Calculated properties

Compound & System & Method & Remark & Bader charge of the reacting La atom at the transition state [e] & Bader charge of the reacting O atom at the transition state [e] & Bader charge of the reacting Hf atom at the transition state [e] & Bader charge of the reacting Cl atom at the transition state [e] \\
\hline
hydroxyl-covered hexagonal La$_{2}$O$_{3}$(0001) (OH coverage 10.0 nm⁻²) & reaction HfCl4 → HfCl3* + Cl* at a full inhibitor layer of butanethiol (bound by BuSH + OH* → C4H9S* + H2O; 5.8 per nm²), supercell area of 1.20 nm² & r²SCAN+rVV10 & an unconfirmed saddle; the inhibitors move aside, over an unknown barrier; the slab has a lower form; the surface has many forms, and lower ones may exist & 2.11 & -1.34 & 2.38 & -0.72 \\